{"formula": "densified amorphous SiO2", "case": "one HCl molecule, at one cell's bottleneck, in a ring of 11 Si and 11 O atoms, centred 1.39 Å from the nearest atom of the undisturbed glass, closest contact H to O 2.03 Å, at the transition state", "xc": "r2SCAN+rVV10", "remark": "the glass is a bond-switching model; for the intact gas, which may also react with the glass", "highest harmonic normal-mode frequency of the gas species with the glass network fixed [cm⁻¹]": 2770, "2nd highest harmonic vibrational wavenumber of the guest in the rigid glass [cm⁻¹]": 810, "3rd highest harmonic frequency of the guest (host atoms fixed) [cm⁻¹]": 310, "ω_harm of the guest (4th highest mode, fixed host) [cm⁻¹]": 220, "ω_harm of the guest (5th highest mode, fixed host) [cm⁻¹]": 160}